First-principles data

Crystal & System & Functional & m$_e$* [mₑ] \\
\hline
Zr2S3Se & sheet, on the lattice of Sn2S3Se & DFT (r2SCAN) & 0.50 \\